According to r²SCAN, Fe₃NiS₆ (R3̄, #148) (remark: doubtful) has an electronic density of states near the Fermi level (within about 0.2 eV) of 0.416 states/eV per atom, a spin polarization near the Fermi level of -87.12 % and a maximum site-projected spin moment of 3.536 Bohr magnetons.